Relaxed structures from a DFT study of Hf on Al's site in InAl3As4 (P-43m)

They can include metastable forms and reference structures, such as a clean host or a free molecule. Learned potentials proposed many of the starting structures, and made any amorphous part.

A periodic cell (Al17As24HfIn6, charge +1), relaxed in r2SCAN with forces of up to 0.10 eV/Å left:
48
Lattice="-5.7807 -5.7807 5.7807 -5.7807 5.7807 5.7807 -5.7807 0 -11.5614" pbc="T T T"
As -7.363 1.452 -7.244
Al -8.628 -2.874 -5.809
In -5.738 -0.015 -5.764
Al -8.715 2.904 -5.751
As -9.988 -4.317 -4.31
As -7.275 -1.504 -4.274
As -10.069 1.503 -4.259
Hf -11.568 -2.873 -2.883
Al -8.617 0.045 -2.907
Al -2.891 -0.015 -2.891
Al -11.565 2.899 -2.892
As -7.273 -4.28 -1.512
As -9.963 -1.455 -1.46
As -4.272 -1.513 -1.504
As -13.06 1.505 -1.523
As -7.257 1.521 -1.501
As -10.048 4.265 -1.512
Al -8.619 -2.913 0.032
In -11.576 0.022 0.015
In -5.777 -0.012 -0.002
In -0.042 -0.007 -0.017
Al -8.663 2.886 -0.004
As -10.038 -4.274 1.509
As -13.052 -1.527 1.494
As -7.278 -1.497 1.52
As -1.514 -1.511 1.508
As -10.045 1.507 1.504
As -4.29 1.502 1.512
As -7.289 4.271 1.502
Al -11.547 -2.894 2.882
Al -5.8 -2.894 2.899
Al -14.411 -0.037 2.908
Al -8.673 -0.003 2.89
Al -2.936 -0.04 2.872
Al -11.549 2.887 2.89
Al -5.797 2.888 2.89
As -7.309 -4.272 4.273
As -10.07 -1.496 4.258
As -4.293 -1.529 4.288
As -7.301 1.507 4.275
As -4.292 4.276 4.277
Al -8.729 -2.91 5.748
In -11.563 -0.008 5.784
In -5.768 0.022 5.761
Al -8.68 2.886 5.785
As -7.38 -1.456 7.238
As -10.084 1.522 7.285
Al -8.727 0.041 8.688

A periodic cell (Al17As24HfIn6, charge -1), relaxed in r2SCAN with forces of up to 0.12 eV/Å left:
48
Lattice="-5.7807 -5.7807 5.7807 -5.7807 5.7807 5.7807 -5.7807 0 -11.5614" pbc="T T T"
As -10.059 -1.564 -7.267
As -7.442 1.354 -7.153
Al -8.623 -2.913 -5.756
In -11.513 0.024 -5.812
In -5.708 -0.046 -5.763
Al -8.703 2.911 -5.747
As -7.259 -1.503 -4.265
As -10.014 -4.245 -4.229
As -10.066 1.503 -4.239
Hf -11.813 -2.883 -2.89
Al -5.769 -2.886 -2.877
Al -8.63 0.004 -2.884
Al -2.885 -0.002 -2.89
Al -11.584 2.882 -2.883
As -7.253 -4.279 -1.485
As -9.992 -1.548 -1.549
As -4.268 -1.506 -1.503
As -13.052 1.484 -1.488
As -7.271 1.522 -1.502
As -10.024 4.273 -1.547
Al -8.622 -2.871 0.005
In -17.279 0.029 0.034
In -11.482 -0.046 -0.04
In -5.779 -0.006 -0.006
Al -8.665 2.902 -0.002
As -10.032 -4.258 1.498
As -13.049 -1.498 1.474
As -7.283 -1.482 1.527
As -10.056 1.533 1.508
As -4.289 1.496 1.509
As -7.286 4.292 1.493
Al -11.571 -2.881 2.866
Al -5.817 -2.896 2.91
Al -2.928 -0.061 2.865
Al -14.392 0.008 2.872
Al -8.681 0.022 2.885
Al -5.795 2.891 2.879
As -10.07 -1.514 4.239
As -7.291 -4.302 4.293
As -7.291 1.511 4.271
As -4.279 4.255 4.26
Al -8.708 -2.932 5.741
In -11.523 -0.002 5.782
Al -8.661 2.893 5.787
As -7.458 -1.36 7.144
As -10.08 1.547 7.301
As -7.276 4.278 7.275
Al -8.712 0.056 8.704

A periodic cell (Al17As24HfIn6, charge -1, atomic moments summing to 1.1 μB), relaxed in r2SCAN with forces of up to 0.11 eV/Å left:
48
Lattice="-5.7807 -5.7807 5.7807 -5.7807 5.7807 5.7807 -5.7807 0 -11.5614" pbc="T T T"
As -7.29 -1.492 -10.046
As -10.079 -1.553 -7.257
As -7.425 1.424 -7.205
Al -8.614 -2.904 -5.792
In -11.566 -0.013 -5.771
In -5.763 -0.002 -5.794
Al -8.73 2.882 -5.745
As -9.958 -4.301 -4.305
As -7.257 -1.503 -4.274
As -10.088 1.496 -4.239
Hf -11.619 -2.888 -2.887
Al -8.622 0.026 -2.889
Al -2.888 -0.005 -2.888
Al -11.577 2.89 -2.882
As -7.261 -4.291 -1.491
As -9.939 -1.478 -1.482
As -4.272 -1.509 -1.501
As -13.052 1.486 -1.518
As -7.25 1.534 -1.514
As -10.041 4.281 -1.529
Al -8.614 -2.88 0.02
In -17.31 0.013 0.022
In -11.509 -0.018 -0.029
In -5.787 -0.007 -0.004
Al -8.666 2.897 -0.015
As -10.027 -4.277 1.489
As -13.052 -1.52 1.461
As -7.277 -1.491 1.537
As -10.05 1.528 1.506
As -4.292 1.492 1.502
As -7.287 4.277 1.497
Al -11.552 -2.887 2.844
Al -5.823 -2.895 2.927
Al -14.398 -0.02 2.863
Al -8.674 0.019 2.89
Al -2.945 -0.049 2.909
Al -11.555 2.888 2.9
Al -5.791 2.886 2.884
As -10.077 -1.507 4.23
As -7.314 -4.294 4.301
As -7.289 1.514 4.282
As -4.291 4.266 4.27
Al -8.727 -2.892 5.746
In -11.537 -0.008 5.783
Al -8.666 2.898 5.795
As -7.435 -1.429 7.217
As -10.099 1.553 7.297
Al -8.726 0.045 8.67

A periodic cell (Al17As24HfIn6, charge -3), relaxed in r2SCAN with forces of up to 0.19 eV/Å left:
48
Lattice="-5.7807 -5.7807 5.7807 -5.7807 5.7807 5.7807 -5.7807 0 -11.5614" pbc="T T T"
Al -8.674 0.063 -8.621
As -7.254 1.607 -7.324
As -10.055 -1.451 -7.224
In -5.878 0.009 -5.815
Al -8.688 2.861 -5.766
In -11.554 5.763 -5.772
Al -8.71 -2.858 -5.712
As -10.143 1.515 -4.312
As -10.086 -4.266 -4.246
As -13.048 -1.572 -4.172
As -7.289 -1.511 -4.234
Al -8.679 0.06 -2.968
Al -2.897 0.005 -2.868
Al -11.575 2.927 -2.877
Hf -11.105 -2.484 -2.471
As -7.236 -4.304 -1.506
As -4.297 -1.484 -1.492
As -13.168 1.639 -1.539
As -7.269 1.578 -1.544
As -10.067 4.3 -1.478
As -9.51 -1.097 -1.033
In -12.131 -0.542 -0.577
In -5.882 -0.012 -0.006
Al -8.751 2.828 0.03
Al -8.607 -3.025 0.06
As -10.249 1.365 1.337
As -10.086 -4.326 1.525
As -1.539 -1.478 1.517
As -4.312 1.493 1.479
As -7.323 4.256 1.509
As -7.263 -1.554 1.585
As -13.143 -1.544 1.599
Al -8.732 0.077 2.796
Al -11.501 2.849 2.85
Al -11.522 -2.849 2.9
Al -14.474 0.03 2.918
Al -5.776 2.907 2.885
Al -5.733 -2.867 2.952
As -7.325 1.543 4.241
As -7.271 -4.276 4.292
As -9.99 -1.486 4.257
Al -8.65 -2.865 5.814
In -11.57 -0.067 5.762
In -5.919 -0.032 5.807
Al -8.702 2.907 5.778
As -10.105 1.511 7.258
Al -8.666 0.041 8.619
As -10.04 -1.484 10.038

A periodic cell (Al17As24HfIn6, charge -3, atomic moments summing to 0.9 μB), relaxed in r2SCAN with forces of up to 0.14 eV/Å left:
48
Lattice="-5.7807 -5.7807 5.7807 -5.7807 5.7807 5.7807 -5.7807 0 -11.5614" pbc="T T T"
As -7.3 -1.481 -10.04
Al -8.714 -0.014 -8.61
As -7.365 1.5 -7.27
As -10.095 -1.502 -7.209
In -5.826 0.011 -5.812
In -11.548 -5.75 -5.741
Al -8.683 -2.859 -5.711
Al -8.69 2.87 -5.733
As -10.028 -4.264 -4.237
As -7.242 -1.502 -4.235
As -10.101 1.488 -4.241
Al -2.889 0.01 -2.892
Al -8.568 0.074 -2.899
Al -11.568 2.91 -2.862
Hf -11.414 -2.61 -2.605
As -7.232 -4.276 -1.505
As -15.832 -1.479 -1.484
As -4.283 -1.482 -1.501
As -13.13 1.636 -1.503
As -7.225 1.603 -1.496
As -10.049 4.287 -1.477
As -9.646 -1.254 -1.241
In -12.21 -0.671 -0.664
In -5.818 0.006 0.006
Al -8.546 -2.915 0.059
Al -8.744 2.838 0.062
As -10.232 1.365 1.329
As -10.042 -4.273 1.488
As -4.286 1.51 1.515
As -7.291 4.278 1.5
As -13.118 -1.539 1.622
As -7.252 -1.483 1.601
Al -8.732 0.123 2.805
Al -11.472 2.836 2.834
Al -5.77 -2.874 2.944
Al -11.506 -2.843 2.885
Al -14.458 0.014 2.919
Al -5.776 2.921 2.906
As -10.002 -1.46 4.227
As -7.297 -4.271 4.295
As -7.3 1.541 4.265
Al -8.699 -2.857 5.773
In -11.545 -0.023 5.763
In -5.871 -0.01 5.827
Al -8.68 2.917 5.783
As -7.381 -1.506 7.301
As -10.093 1.54 7.279
Al -8.673 0.057 8.671

A periodic cell (Al17As24HfIn6, charge -2, atomic moments summing to 0.6 μB), relaxed in r2SCAN with forces of up to 0.13 eV/Å left:
48
Lattice="-5.7807 -5.7807 5.7807 -5.7807 5.7807 5.7807 -5.7807 0 -11.5614" pbc="T T T"
As -7.291 -1.467 -10.049
As -10.086 -1.491 -7.229
As -7.416 1.441 -7.165
In -5.773 -0.017 -5.777
In -11.54 -5.739 -5.747
Al -8.664 -2.825 -5.72
Al -8.713 2.901 -5.685
As -10.033 -4.227 -4.238
As -7.248 -1.473 -4.229
As -10.117 1.497 -4.202
Al -2.883 0.009 -2.887
Al -8.578 0.081 -2.858
Al -14.433 0.051 -2.844
Al -11.579 2.938 -2.849
Hf -11.601 -2.682 -2.66
As -7.215 -4.274 -1.474
As -15.838 -1.482 -1.47
As -4.27 -1.502 -1.513
As -13.111 1.646 -1.485
As -7.226 1.591 -1.485
As -10.033 4.314 -1.503
As -9.692 -1.43 -1.377
In -12.157 -0.659 -0.681
In -5.795 -0.004 -0.012
Al -8.734 2.854 0.046
Al -8.516 -2.895 0.092
As -10.22 1.364 1.318
As -10.03 -4.262 1.499
As -4.285 1.509 1.509
As -7.297 4.272 1.509
As -13.1 -1.513 1.608
As -7.231 -1.463 1.595
Al -8.734 0.104 2.814
Al -11.488 2.833 2.831
Al -5.768 -2.88 2.938
Al -11.521 -2.844 2.884
Al -2.929 -0.017 2.926
Al -14.428 0.051 2.915
Al -5.783 2.918 2.91
As -10.019 -1.473 4.238
As -7.287 -4.278 4.288
As -7.319 1.543 4.272
Al -8.705 -2.879 5.743
In -11.537 -0.031 5.782
In -5.826 0.032 5.79
Al -8.685 2.915 5.802
As -7.406 -1.439 7.216
As -10.082 1.524 7.302

A periodic cell (Al17As24HfIn6, charge -2, atomic moments summing to 1.3 μB), relaxed in r2SCAN:
48
Lattice="-5.7807 -5.7807 5.7807 -5.7807 5.7807 5.7807 -5.7807 0 -11.5614" pbc="T T T"
As -7.291 -1.484 -10.031
As -10.063 -1.551 -7.238
As -7.421 1.454 -7.243
In -11.546 -5.755 -5.753
Al -8.599 -2.928 -5.796
In -5.792 0.031 -5.813
Al -8.745 2.853 -5.765
As -9.936 -4.314 -4.316
As -7.253 -1.508 -4.282
As -10.086 1.473 -4.245
Hf -11.56 -2.876 -2.878
Al -8.612 0.03 -2.887
Al -2.89 -0.007 -2.887
Al -11.564 2.877 -2.888
As -7.256 -4.294 -1.489
As -9.9 -1.466 -1.455
As -4.277 -1.506 -1.503
As -13.047 1.471 -1.54
As -7.252 1.548 -1.509
As -10.05 4.293 -1.53
Al -8.602 -2.887 0.03
In -11.522 -0.024 -0.03
In -5.804 -0.017 -0.004
Al -8.68 2.907 -0.019
As -10.026 -4.28 1.487
As -13.062 -1.542 1.453
As -10.056 1.525 1.501
As -4.308 1.494 1.492
As -7.29 4.277 1.499
As -7.272 -1.494 1.56
Al -11.55 -2.887 2.839
Al -5.803 -2.884 2.94
Al -14.392 -0.022 2.865
Al -8.669 0.028 2.894
Al -2.961 -0.031 2.914
Al -11.559 2.887 2.895
Al -5.792 2.894 2.886
As -10.076 -1.499 4.219
As -7.321 -4.279 4.299
As -7.288 1.529 4.287
As -4.308 4.27 4.28
Al -8.74 -2.877 5.752
In -11.534 -0.018 5.785
In -5.817 -0.037 5.802
Al -8.666 2.918 5.8
As -7.432 -1.468 7.243
As -10.095 1.555 7.29
Al -8.739 0.024 8.657

A periodic cell (Al17As24HfIn6, atomic moments summing to 0.6 μB), relaxed in r2SCAN with forces of up to 0.11 eV/Å left:
48
Lattice="-5.7807 -5.7807 5.7807 -5.7807 5.7807 5.7807 -5.7807 0 -11.5614" pbc="T T T"
As -7.39 1.412 -7.237
Al -8.642 -2.896 -5.788
In -5.758 -0.018 -5.785
Al -8.706 2.882 -5.768
As -9.96 -4.364 -4.314
As -7.272 -1.501 -4.277
As -10.069 1.506 -4.26
Hf -11.567 -2.887 -2.887
Al -2.891 -0.004 -2.891
Al -8.603 0.061 -2.896
Al -11.566 2.895 -2.889
As -7.271 -4.292 -1.503
As -4.278 -1.507 -1.511
As -9.936 -1.424 -1.473
As -13.063 1.509 -1.516
As -7.241 1.548 -1.506
As -10.039 4.265 -1.515
Al -8.63 -2.89 0.012
In -11.554 0.011 -0.009
In -5.788 -0.009 -0.01
Al -8.664 2.893 0
As -10.034 -4.28 1.486
As -13.03 -1.541 1.47
As -7.286 -1.491 1.522
As -1.523 -1.512 1.512
As -10.055 1.515 1.505
As -4.293 1.487 1.505
As -7.283 4.276 1.508
Al -11.527 -2.889 2.866
Al -5.824 -2.891 2.914
Al -14.387 -0.056 2.882
Al -2.956 -0.058 2.9
Al -8.673 0.012 2.891
Al -11.562 2.888 2.892
Al -5.784 2.888 2.889
As -7.313 -4.282 4.298
As -10.058 -1.496 4.257
As -4.315 -1.547 4.307
As -7.291 1.514 4.277
As -4.289 4.278 4.277
Al -8.714 -2.889 5.772
In -11.554 -0.009 5.785
In -5.787 0.01 5.782
Al -8.681 2.893 5.782
In -5.8 5.765 5.782
As -7.406 -1.419 7.251
As -10.105 1.549 7.286
Al -8.743 0.062 8.675

A periodic cell (Al35As48HfIn12, charge +1), relaxed in r2SCAN:
96
Lattice="5.7807 11.5614 5.7807 5.7807 5.7807 -11.5614 -5.7807 11.5614 -5.7807" pbc="T T T"
Al 0.001 14.447 -14.45
As 4.258 13.068 -13.07
As 1.505 15.835 -13.063
Al 2.893 14.453 -11.552
In 0.025 17.325 -11.529
Al 2.936 20.216 -11.522
As 4.21 10.102 -10.101
As 1.494 13.082 -10.058
As -1.514 15.838 -10.056
As 4.282 15.84 -10.062
As 1.514 18.853 -10.043
As 4.295 21.626 -10.048
As 7.294 24.633 -10.046
Hf 5.783 8.663 -8.664
Al -2.887 11.562 -8.675
Al 2.847 11.592 -8.651
Al 0.003 14.467 -8.674
Al 5.783 14.46 -8.671
Al 2.899 17.333 -8.667
Al 0.002 20.233 -8.662
Al 5.783 20.226 -8.671
Al 2.891 23.11 -8.665
As 1.491 10.058 -7.283
As -1.497 13.074 -7.307
As 4.265 13.081 -7.297
As 1.504 15.842 -7.286
As 7.283 15.839 -7.281
As 4.268 18.855 -7.295
As 1.502 21.618 -7.281
As 7.268 21.624 -7.291
As 4.264 24.637 -7.295
As 4.185 7.236 -7.239
As 7.359 10.109 -7.235
Al -2.888 8.669 -5.773
In -0.001 11.58 -5.778
In 5.749 11.6 -5.756
Al 8.668 14.45 -5.784
Al -2.846 14.477 -5.814
Al 2.885 14.458 -5.778
In 5.768 17.345 -5.788
In 0.012 17.36 -5.785
Al 2.891 20.233 -5.78
Al 8.627 20.215 -5.813
In 5.77 23.132 -5.782
Al 2.843 8.692 -5.738
As 1.489 7.281 -4.258
As -1.482 10.045 -4.282
As 4.277 10.054 -4.272
As -4.192 13.017 -4.319
As 1.516 13.066 -4.271
As 7.295 13.068 -4.267
As -1.485 15.841 -4.28
As 4.277 15.835 -4.28
As 10.057 15.833 -4.276
As 7.277 18.847 -4.272
As 1.518 18.85 -4.271
As 4.275 21.621 -4.279
Al 2.892 5.783 -2.889
Al 0.001 8.668 -2.877
Al -2.842 11.518 -2.867
Al 2.885 11.552 -2.883
Al 5.767 14.442 -2.892
Al 0.016 14.452 -2.889
Al 2.891 17.332 -2.89
Al 8.62 17.294 -2.909
Al -2.841 17.375 -2.909
Al 0.017 20.24 -2.896
Al 5.768 20.232 -2.89
As 1.504 4.275 -1.507
As 4.269 7.291 -1.51
As 1.504 10.05 -1.498
As -1.498 13.072 -1.509
As 4.263 13.066 -1.512
As 1.507 15.837 -1.501
As 7.258 15.821 -1.496
As -1.489 18.87 -1.507
As 4.262 18.854 -1.513
As 1.517 21.622 -1.503
In 0.029 5.819 -0.025
Al 2.901 8.677 0.003
In 0.012 11.566 0.004
In 5.779 11.571 -0.003
Al 2.891 14.449 0.002
Al 8.665 14.448 -0.001
In 0.01 17.351 -0.001
In 5.767 17.352 -0.002
As 1.516 7.296 1.514
As 4.287 10.059 1.506
As 1.512 13.069 1.511
As 7.288 13.069 1.51
As 4.277 15.835 1.502
Al 2.887 11.549 2.886
Al 5.781 14.452 2.884
Al 2.888 17.328 2.887
As 4.263 13.076 4.262
In 5.751 11.544 5.749

A periodic cell (Al35As48HfIn12, charge -1, atomic moments summing to 1 μB), relaxed in r2SCAN:
96
Lattice="5.7807 11.5614 5.7807 5.7807 5.7807 -11.5614 -5.7807 11.5614 -5.7807" pbc="T T T"
Al -0.007 14.465 -14.448
As 4.247 13.075 -13.066
As 1.497 15.853 -13.07
In -0.006 11.574 -11.566
In 5.758 11.559 -11.563
Al 2.872 14.46 -11.567
In -0.042 17.347 -11.572
In 5.774 23.14 -11.561
Al 2.915 20.241 -11.539
As 4.134 10.124 -10.116
As 1.472 13.108 -10.062
As 7.287 13.059 -10.052
As 4.275 15.835 -10.063
As 1.499 18.848 -10.066
As -1.534 15.841 -10.042
As 7.288 18.843 -10.045
As 4.285 21.628 -10.044
As 7.283 24.641 -10.049
Hf 5.758 8.707 -8.672
Al -2.882 11.558 -8.676
Al 2.826 11.596 -8.675
Al 5.774 14.441 -8.673
Al -0.019 14.468 -8.679
Al 2.881 17.337 -8.683
Al 8.676 17.332 -8.662
Al 5.771 20.23 -8.676
Al 2.884 23.126 -8.668
Al 8.659 23.119 -8.67
As 1.492 10.055 -7.283
As -1.489 13.068 -7.313
As 4.259 13.064 -7.294
As 1.502 15.835 -7.295
As 7.275 15.833 -7.284
As 4.262 18.846 -7.299
As 10.047 18.847 -7.277
As 1.494 21.619 -7.29
As 7.253 21.62 -7.307
As 4.259 24.645 -7.287
As 4.156 7.238 -7.249
As 7.393 10.124 -7.238
In -0.011 5.791 -5.769
Al 2.841 8.645 -5.751
Al -2.89 8.672 -5.778
In -5.755 11.564 -5.766
In -0.007 11.561 -5.783
In 5.79 11.56 -5.777
Al -2.865 14.428 -5.798
Al 2.884 14.443 -5.786
Al 8.671 14.462 -5.77
In -0.001 17.341 -5.789
In 5.771 17.343 -5.779
Al 2.888 20.231 -5.787
Al 8.621 20.233 -5.807
As -1.484 10.034 -4.279
As 4.262 10.048 -4.287
As -4.187 13.024 -4.298
As 1.505 13.063 -4.273
As 7.282 13.084 -4.261
As -1.499 15.838 -4.284
As 4.264 15.83 -4.28
As 10.047 15.847 -4.271
As 1.51 18.844 -4.282
As 7.275 18.839 -4.269
As 4.276 21.618 -4.287
As 1.477 7.278 -4.229
Al -0.009 2.887 -2.877
Al 2.87 5.769 -2.871
Al -0.017 8.655 -2.873
Al 5.772 8.667 -2.9
Al -2.862 11.529 -2.906
Al 2.877 11.537 -2.894
Al -0.001 14.449 -2.892
Al 5.755 14.437 -2.884
Al 2.886 17.333 -2.891
Al 8.623 17.296 -2.869
Al -2.838 17.372 -2.882
Al 0.025 20.246 -2.899
Al 5.774 20.23 -2.891
As 1.498 4.265 -1.49
As 4.265 7.289 -1.511
As 1.493 10.045 -1.499
As -1.51 13.07 -1.511
As 4.243 13.057 -1.513
As 1.495 15.839 -1.499
As 7.234 15.809 -1.491
As 4.262 18.849 -1.511
As -1.482 18.897 -1.51
As 1.521 21.618 -1.518
Al 2.883 8.663 0.005
In -0.002 11.568 -0.003
In 5.772 11.569 -0.003
Al 2.881 14.449 0.007
Al 8.653 14.453 0.01
As 4.277 10.053 1.502
As 7.278 13.064 1.516
As 4.267 15.835 1.511

A periodic cell (Al35As48HfIn12, atomic moments summing to 0.6 μB), relaxed in r2SCAN:
96
Lattice="5.7807 11.5614 5.7807 5.7807 5.7807 -11.5614 -5.7807 11.5614 -5.7807" pbc="T T T"
Al 0.002 14.45 -14.447
As 4.254 13.074 -13.075
As 1.501 15.844 -13.066
In 0.001 11.567 -11.564
Al 2.888 14.456 -11.563
In -0.011 17.323 -11.538
Al 2.94 20.222 -11.519
As 4.185 10.101 -10.128
As 1.501 13.083 -10.061
As 4.283 15.837 -10.065
As 1.512 18.844 -10.05
As -1.519 15.827 -10.033
As 4.298 21.626 -10.037
Hf 5.777 8.685 -8.659
Al 2.857 11.577 -8.668
Al 0.005 14.454 -8.675
Al 5.784 14.452 -8.673
Al 2.895 17.331 -8.673
Al 0 20.229 -8.674
Al 5.784 20.226 -8.672
Al 2.893 23.116 -8.662
As 1.501 10.052 -7.284
As -1.483 13.058 -7.319
As 4.271 13.066 -7.299
As 1.507 15.835 -7.288
As 7.283 15.834 -7.28
As 4.271 18.849 -7.297
As 10.049 18.846 -7.292
As 1.5 21.615 -7.285
As 7.266 21.621 -7.304
As 4.267 24.637 -7.285
As 4.182 7.233 -7.222
As 7.384 10.107 -7.211
Al 2.885 2.887 -5.77
In -0.006 5.789 -5.773
Al -2.885 8.667 -5.776
In 0.004 11.566 -5.782
In 5.777 11.581 -5.758
Al -2.843 14.444 -5.815
Al 2.892 14.447 -5.785
Al 8.675 14.455 -5.773
In 0.006 17.347 -5.787
In 5.775 17.344 -5.781
Al 2.893 20.228 -5.785
Al 8.624 20.22 -5.817
Al 2.84 8.659 -5.738
As -1.485 10.047 -4.281
As 4.27 10.049 -4.278
As -4.194 13.024 -4.331
As 1.515 13.066 -4.274
As 7.296 13.076 -4.257
As -1.493 15.837 -4.28
As 4.275 15.831 -4.281
As 10.063 15.84 -4.272
As 1.517 18.843 -4.278
As 7.285 18.84 -4.267
As 4.283 21.612 -4.287
As 1.48 7.279 -4.233
Al 0.002 2.885 -2.885
Al 2.885 5.774 -2.876
Al -0.009 8.669 -2.872
Al -2.865 11.531 -2.891
Al 2.887 11.548 -2.889
Al 0.009 14.449 -2.891
Al 5.77 14.445 -2.886
Al 2.892 17.33 -2.89
Al 8.641 17.302 -2.885
Al -2.849 17.362 -2.893
Al 0.019 20.233 -2.901
Al 5.778 20.228 -2.89
Al 2.901 23.112 -2.9
As 1.509 4.267 -1.5
As 4.271 7.29 -1.509
As 1.506 10.05 -1.498
As -1.504 13.067 -1.514
As 4.261 13.066 -1.513
As 1.505 15.834 -1.499
As 7.26 15.82 -1.491
As 4.268 18.848 -1.511
As -1.491 18.873 -1.508
As 1.522 21.606 -1.52
In 0.004 5.799 -0.023
Al 2.894 8.668 0.005
In 0.008 11.566 -0.002
In 5.779 11.568 -0.004
Al 2.89 14.447 0.006
In 0.004 17.349 0
In 0.009 23.106 -0.018
As 1.512 7.282 1.512
As 4.286 10.053 1.502
As 1.513 13.062 1.513
As 7.287 13.062 1.513
As 4.279 15.831 1.507
As 1.51 18.851 1.511
Al 2.894 11.547 2.892
Al 2.889 17.331 2.886

A periodic cell (Al17As24HfIn6, charge +1), relaxed in HSE06 with forces of up to 0.13 eV/Å left:
48
Lattice="-5.7807 -5.7807 5.7807 -5.7807 5.7807 5.7807 -5.7807 0 -11.5614" pbc="T T T"
As -7.377 1.435 -7.222
Al -8.627 -2.87 -5.812
In -5.737 -0.025 -5.762
Al -8.72 2.909 -5.745
As -9.974 -4.341 -4.332
As -7.273 -1.504 -4.275
As -10.071 1.5 -4.261
Hf -11.568 -2.879 -2.885
Al -8.613 0.049 -2.909
Al -2.892 -0.012 -2.89
Al -11.564 2.897 -2.891
As -7.27 -4.279 -1.504
As -4.272 -1.51 -1.505
As -13.057 1.504 -1.517
As -7.258 1.522 -1.5
As -10.046 4.265 -1.513
As -9.95 -1.441 -1.444
Al -8.614 -2.913 0.041
In -11.574 0.026 0.023
In -5.778 -0.012 -0.009
Al -8.662 2.888 -0.001
As -10.043 -4.277 1.506
As -13.05 -1.524 1.494
As -7.272 -1.491 1.521
As -1.516 -1.512 1.511
As -10.046 1.51 1.505
As -4.296 1.5 1.506
As -7.289 4.275 1.504
Al -11.547 -2.893 2.883
Al -5.8 -2.894 2.897
Al -14.403 -0.037 2.912
Al -8.673 0 2.89
Al -2.942 -0.038 2.868
Al -11.549 2.888 2.893
Al -5.799 2.888 2.888
As -7.303 -4.276 4.276
As -10.069 -1.495 4.259
As -4.294 -1.527 4.286
As -7.3 1.509 4.277
As -4.29 4.275 4.274
Al -8.731 -2.913 5.743
In -11.563 -0.012 5.784
In -5.768 0.025 5.754
Al -8.681 2.888 5.784
In -5.824 5.757 5.758
As -7.393 -1.437 7.223
As -10.087 1.522 7.28
Al -8.732 0.049 8.69

A periodic cell (Al17As24HfIn6, charge -2, net moment 1 μB), relaxed in HSE06:
48
Lattice="-5.7807 -5.7807 5.7807 -5.7807 5.7807 5.7807 -5.7807 0 -11.5614" pbc="T T T"
As -7.284 -1.474 -10.046
As -10.094 -1.499 -7.218
As -7.415 1.433 -7.177
In -5.768 -0.018 -5.777
In -11.537 -5.738 -5.741
Al -8.655 -2.831 -5.714
Al -8.697 2.902 -5.693
As -10.018 -4.238 -4.237
As -7.238 -1.478 -4.218
As -10.102 1.493 -4.209
Al -2.884 0.008 -2.887
Al -8.57 0.08 -2.851
Al -14.43 0.061 -2.844
Al -11.566 2.93 -2.85
Hf -11.611 -2.701 -2.696
As -7.214 -4.262 -1.491
As -15.829 -1.475 -1.469
As -4.277 -1.494 -1.505
As -13.095 1.64 -1.479
As -7.228 1.599 -1.471
As -10.022 4.3 -1.493
As -9.715 -1.419 -1.379
In -12.179 -0.688 -0.698
In -5.796 0.003 0.001
Al -8.524 -2.887 0.079
Al -8.744 2.841 0.073
As -10.242 1.344 1.305
As -10.03 -4.262 1.494
As -4.288 1.511 1.52
As -7.292 4.278 1.504
As -13.086 -1.512 1.607
As -7.25 -1.453 1.6
Al -8.747 0.126 2.809
Al -11.464 2.828 2.825
Al -11.518 -2.85 2.887
Al -5.779 -2.872 2.935
Al -14.423 0.039 2.917
Al -2.932 -0.033 2.929
Al -5.781 2.93 2.915
As -10.023 -1.463 4.234
As -7.29 -4.275 4.293
As -7.315 1.548 4.269
Al -8.716 -2.877 5.743
In -11.536 -0.013 5.782
In -5.823 0.04 5.795
Al -8.685 2.917 5.802
As -7.426 -1.427 7.208
As -10.087 1.533 7.305

A periodic cell (Al17As24HfIn6, net moment 1 μB), relaxed in HSE06 with forces of up to 0.11 eV/Å left:
48
Lattice="-5.7807 -5.7807 5.7807 -5.7807 5.7807 5.7807 -5.7807 0 -11.5614" pbc="T T T"
As -7.409 1.429 -7.229
Al -8.629 -2.895 -5.801
In -5.761 -0.01 -5.788
Al -8.719 2.885 -5.753
As -9.946 -4.346 -4.323
As -7.266 -1.507 -4.276
As -10.079 1.502 -4.253
Hf -11.566 -2.879 -2.89
Al -2.891 -0.004 -2.891
Al -8.604 0.054 -2.9
Al -11.565 2.901 -2.891
As -7.275 -4.287 -1.513
As -4.275 -1.504 -1.504
As -9.917 -1.435 -1.465
As -13.052 1.505 -1.526
As -7.243 1.543 -1.51
As -10.039 4.272 -1.515
Al -8.616 -2.888 0.022
In -11.552 0 -0.015
In -5.784 -0.004 -0.003
In -0.017 -0.008 0.007
Al -8.663 2.891 -0.004
As -10.03 -4.283 1.484
As -13.029 -1.543 1.476
As -7.278 -1.489 1.531
As -1.524 -1.506 1.513
As -10.055 1.509 1.496
As -4.29 1.492 1.514
As -7.285 4.279 1.503
Al -11.526 -2.895 2.863
Al -5.822 -2.895 2.918
Al -2.955 -0.054 2.906
Al -14.392 -0.05 2.873
Al -8.673 0.016 2.892
Al -11.552 2.886 2.892
Al -5.794 2.886 2.888
As -7.315 -4.283 4.299
As -10.066 -1.493 4.251
As -4.316 -1.546 4.307
As -7.29 1.511 4.286
As -4.297 4.271 4.277
Al -8.727 -2.888 5.764
In -11.557 -0.003 5.78
In -5.792 -0.001 5.792
Al -8.683 2.89 5.789
As -7.424 -1.432 7.246
As -10.104 1.542 7.293
Al -8.74 0.053 8.679
